crystal; symmetry; case; functional; remark; result
Pca2_1 ZrO2:(Y,Si) with 6.25% Y and 3.12% Si on the cation sublattice and 1.56% charge-compensating V_O on the O sublattice; -; stress-free, one quasi-random Zr29Y2SiO63 cell, single domain, axis 1 the long one and 3 along the polarization as counted from fluorite; PBEsol; not checked against measurements; "elastic constant C44 65 GPa; elastic constant C55 62 GPa; elastic constant C66 98 GPa"
the reaction O2* → 2 O* on Ru(0001) precovered with 1.3 (Cp) per nm²; -; 1.59 nm² cell; RPBE//rev-vdW-DF2; "not checked against measurements; an adsorbed state may be short-lived; it may split as it lands"; reaction energy (each species adsorbed separately) -3.44 eV
InGaZnO4 in the amorphous phase; -; "O atom (bonded to 2 Ga and 1 Zn; 3.84 Å from the defect) at an O vacancy holding two H (charge +2; as one H on metal and a hydroxyl; the missing O was bonded to 2 Ga and 1 Zn; nearest metals Ga at 1.8 Å, Ga at 1.9 Å, Zn at 2.5 Å, Zn at 3.9 Å and Ga at 3.9 Å)"; r2SCAN; "such values missed their lab check; a learned potential made the glass"; "quadrupole coupling C_Q of ¹⁷O 4.59 MHz; field-gradient asymmetry η 0.87"
alpha-Al2O3; R-3c; Mg on Al's site next to interstitial H, charge +2, spin 1, about C1 symmetry, nucleus: O with 4 Al at 1.87 to 2.02 Å, 2.48 Å from the atom with the most spin; DD-PBE0 on HSE06 geometries; -; "isotropic ¹⁷O hyperfine coupling a -10.2 MHz; axial ¹⁷O hyperfine coupling b (A∥ = a + 2b) -9.81 MHz; quadrupole coupling eQVzz/h of ¹⁷O -0.94 MHz; net spin on the atom (in its Voronoi cell) 0.108 electrons"